Calculated properties

Crystal	Space group	Case	Theory	Remark	Result
monoclinic ZrO2	P21/c	niobium-for-zirconium substitution, total magnetic moment 1 μB for q = 0 and 2 μB for q = -1	DFT (r2SCAN)	-	ΔQ (0/-1) 1.22 amu^½ Å; largest atomic displacement between the 0 and -1 charge states 0.10 angstrom
α-quartz SiO2(0001) with 9.7 geminal silanols per nm² and an OH-for-F exchange density of 6.3 nm⁻²	-	one impact of a neutral 25 eV Ar atom, incident along the normal, aimed at a point 0.1 Å from the highest Si atom, on a line that passes 1.10 Å from F 0.1 Å above the top and 1.50 Å from O 0.4 Å below the top, slab at 0 K, depths below the host's highest atom, negative above it	r2SCAN molecular dynamics	the total energy wasn't well conserved; one trajectory, not a mean	projectile kinetic energy Ek at time 81.1 fs 1.09 eV; projectile kinetic energy Ek at time 108.1 fs 1.13 eV; projectile kinetic energy Ek at time 135 fs 1.16 eV; projectile kinetic energy Ek at time 160.3 fs 1.17 eV; projectile kinetic energy Ek at time 186.3 fs 1.17 eV
reaction HI* → H* + I* on Ru(0001) precovered with 2.5 acac per nm²	-	1.59 nm² cell, acac: acetylacetonate	optB88-vdW//rev-vdW-DF2	the same calculation in rev-vdW-DF2 missed its lab check on clean surfaces' barriers; the layer rearranges into a higher form than its reference, and a lower one may exist; a lower path, on which other bonds change too, may exist; the saddle is mainly another motion than the bond's breaking	transition-state energy relative to the separately adsorbed products 2.91 eV
gallium zinc oxide (amorphous, 5 Ga per 1 Zn)	-	O atom (bonded to 2 Ga and 1 Zn at 1.84 to 2.03 Å), defect-free quenched configuration #7	DFT (r2SCAN)	such values missed their lab check; a learned potential made the glass	C_Q (e²qQ/h) of ¹⁷O -5.48 MHz; quadrupole asymmetry parameter η 0.72
amorphous Ga-Zn oxide (Ga:Zn = 2:1)	-	H atom (neighbours Zn at 1.75 Å (which has 3 O), Ga at 1.76 Å (3 O); nearest O at 2.45 and 2.50 Å) at an O vacancy with one H 3.0 Å away (charge -1; as H on metal; the missing O was bonded to 2 Ga and 2 Zn; the metals nearest to the vacant site are Ga at 1.1 Å, Ga at 1.7 Å, Zn at 2.5 Å, Ga at 3.2 Å and Zn at 3.4 Å)	LAK on r2SCAN geometries	such values missed their lab check, which had only other elements; a learned potential made the glass; metals trap two of the electrons; includes a lasting rearrangement of the glass	²H quadrupole coupling C_Q (eQV_zz/h) 0.051 MHz; quadrupole asymmetry parameter η 0.58
gas-phase abstraction Rh(acac)(cod) + CH3 → Rh(CH3C(O)CHC(CH2)O)(cod) + CH4	-	acac: acetylacetonate, cod: 1,5-cyclooctadiene	ωB97M-V//ωB97X-D3(BJ)	-	κ_Eck at 100 °C for the highest-lying TS 7.6; κ_Eck at 200 °C for the highest-lying TS 3.3; κ_Eck at 300 °C for the highest-lying TS 2.2; κ_Eck at 400 °C for the highest-lying TS 1.8
adsorbate-free Si(100) with buckled Si-Si dimers in a p(2×2) arrangement	-	Si atom (in Cl3Si; bonded to 3 Cl, and to Si of the surface) of the adsorbed product of the step SiCl3* → SiCl2* + Cl* (earlier: Si2Cl6 dissociates at its bond to SiCl3; SiCl3 = trichlorosilyl), adsorption density 0.85 nm⁻²	PBEsol ΔSCF on r2SCAN+rVV10 geometries	not checked against measurements; the product may have lower forms	Si 2p3/2 CLS vs. the Si site with 3 Cl and one Si as bonded neighbors in gas-phase Si2Cl6 -1.89 eV
slab model of the tetragonal ZrO2 (101) surface (P42/nmc, free-standing, 6 cation layers)	-	indexed with a = 3.6 Å, b = 3.6 Å, c = 5.2 Å, no adsorbates, Ga-doped in the first cation layer, 2 Ga on Zr sites and 1 O vacancy per 45 Å² cell	r2SCAN on r2SCAN+rVV10 geometries	the same calculation in r2SCAN+rVV10 missed its lab check; the doped film is only metastable with the dopants in the middle	segregation energy of Ga from the film's middle, negative if favorable -0.640 eV per Ga